amorphous InGaZnO4 quenched at 270 K/ps, O atom (neighbours Zn at 1.95 Å (which has 4 O), Zn at 1.97 Å (4 O), In at 2.21 Å (4 O), In at 2.49 Å (5 O); 3.15 Å from the defect) at an O vacancy (charge +1; the missing O was bonded to 1 In and 2 Zn; nearest metals Zn at 1.7 Å, In at 1.9 Å, Zn at 2.3 Å, In at 3.3 Å and Zn at 3.3 Å)
functional: LAK on r2SCAN geometries
remark: not checked against measurements; a learned potential made the glass; it may ionize in a larger cell; this form is never the stable one in HSE06
isotropic ¹⁷O hyperfine coupling: -82.0 MHz
principal ¹⁷O hyperfine value (smallest in size): -67.0 MHz
principal ¹⁷O hyperfine value (middle in size): -68.0 MHz
principal ¹⁷O hyperfine value (largest in size): -112 MHz